[HSE06] α-aluminum(III) oxide (space group No. 167), carbon-for-aluminum substitution neighboring a chlorine-for-oxygen substitution, charge +1, spin 1/2, about C1 symmetry, nucleus: O with 1 C at 1.35 Å and 2 Al at 1.87 to 2.17 Å, 1.35 Å from the atom with the most spin: oxygen-17 hyperfine interaction tensor eigenvalue closest to zero = -12.8 MHz, ¹⁷O HFC principal value Aii (second largest in magnitude) = -14.2 MHz, largest-magnitude principal value of the ¹⁷O hyperfine tensor = -45.4 MHz, core-polarization contribution to the ¹⁷O isotropic hyperfine coupling constant = 5.68 MHz